Computed values

PET-OMat-S (machine-learned potential) predicts that BaSrZnO3 (Imm2) (at 3 GPa) has a volume of 16.4 Å^3/atom.